DFT results

Q: What does r2SCAN give for the amorphous Hf<sub>0.9</sub>Tb<sub>0.1</sub>O<sub>1.95</sub>/monolayer WSe<sub>2</sub> insulator-semiconductor interface (remark: a learned potential made the glass; this method failed its lab check)?
A: The insulator density is 9.005 g/cm³ and the insulator's optical permittivity is 4.143.

Task: estimate the r2SCAN result for amorphous Si0.8Y0.2O1.38N0.35 on GaN (remark: a learned potential made the glass).
Answer: insulator density 2.965 g/cm³ and insulator's optical permittivity 2.775

Task: estimate the r2SCAN result for amorphous Mg0.8La0.2O1.1 on GaN (remark: a learned potential made the glass).
Answer: insulator density 3.925 g/cm³ and insulator's optical permittivity 3.282

Q: What does r2SCAN give for the amorphous In<sub>2</sub>O<sub>3</sub>/GaN insulator-semiconductor interface (remark: a learned potential made the glass)?
A: The insulator density is 6.756 g/cm³ and the insulator's optical permittivity is 4.664.

Q: What does r2SCAN give for the amorphous Y<sub>0.7</sub>Pr<sub>0.3</sub>O<sub>1.5</sub>/monolayer MoS<sub>2</sub> insulator-semiconductor interface (remark: a learned potential made the glass; this method failed its lab check)?
A: The insulator density is 5.398 g/cm³ and the insulator's optical permittivity is 3.926.

Q: What does r2SCAN give for amorphous Si0.6Hf0.4O2 on 3C-SiC (remark: a learned potential made the glass; this method failed its lab check)?
A: The insulator density is 4.301 g/cm³ and the insulator's optical permittivity is 2.578.

Task: estimate the r2SCAN result for the amorphous Ta<sub>0.6</sub>Si<sub>0.4</sub>O<sub>2.3</sub>/monolayer MoTe<sub>2</sub> insulator-semiconductor interface (remark: a learned potential made the glass; this method failed its lab check).
Answer: insulator density 5.042 g/cm³ and insulator's optical permittivity 3.119

Q: What does r2SCAN give for the amorphous LaO<sub>0.91</sub>N<sub>0.39</sub>/InSb insulator-semiconductor interface (remark: a learned potential made the glass; this method failed its lab check)?
A: The insulator density is 5.761 g/cm³ and the insulator's optical permittivity is 4.998.